r2SCAN run on GaAlO₃ [Pna2₁, #33], at 600 K finished: phonon thermal conductivity in the a direction inside one 100 nm grain = 2.1 W/mK, intragranular κ_lat along the b axis (grain size 100 nm) = 1.8 W/mK, lattice contribution to the thermal conductivity along c within one grain of size 100 nm = 1.8 W/mK
r2SCAN run on Hf₂ZrNi₄Bi₄ [I-42m, #121], at 300 K finished: phonon thermal conductivity in the a direction inside one 100 nm grain = 3.9 W/mK, intragranular κ_lat along the b axis (grain size 100 nm) = 3.9 W/mK, lattice contribution to the thermal conductivity along c within one grain of size 100 nm = 3.6 W/mK
r2SCAN+rVV10 run on WMoSe₃S [P-6m2, #187], at 600 K finished: phonon thermal conductivity in the a direction inside one 100 nm grain = 18 W/mK, intragranular κ_lat along the b axis (grain size 100 nm) = 18 W/mK, lattice contribution to the thermal conductivity along c within one grain of size 100 nm = 0.34 W/mK
r2SCAN run on Rb₂Al₂Si₃O₁₀ [Fdd2, #43], at 300 K finished: phonon thermal conductivity in the a direction inside one 100 nm grain = 0.74 W/mK, intragranular κ_lat along the b axis (grain size 100 nm) = 0.93 W/mK, lattice contribution to the thermal conductivity along c within one grain of size 100 nm = 1.8 W/mK
r2SCAN run on RaAl4S7 [Pmn21], at 300 K finished: phonon thermal conductivity in the a direction inside one 100 nm grain = 0.81 W/mK, intragranular κ_lat along the b axis (grain size 100 nm) = 1.1 W/mK, lattice contribution to the thermal conductivity along c within one grain of size 100 nm = 1.6 W/mK
r2SCAN+rVV10 run on MgZnSe₂ [Pmn2₁, #31], at 600 K finished: phonon thermal conductivity in the a direction inside one 100 nm grain = 4.0 W/mK, intragranular κ_lat along the b axis (grain size 100 nm) = 3.2 W/mK, lattice contribution to the thermal conductivity along c within one grain of size 100 nm = 3.2 W/mK
r2SCAN run on Gd4Al4O11 [Pm], at 300 K finished: phonon thermal conductivity in the a direction inside one 100 nm grain = 4.6 W/mK, intragranular κ_lat along the b axis (grain size 100 nm) = 4.2 W/mK, lattice contribution to the thermal conductivity along c within one grain of size 100 nm = 4.2 W/mK